Formula & Space group & Case & Method & Average O 1s screening shift [eV] \\
\hline
NiTeO$_{4}$ & P2$_{1}$/c, no. 14 & element: O & r2SCAN meta-GGA & 1.43 \\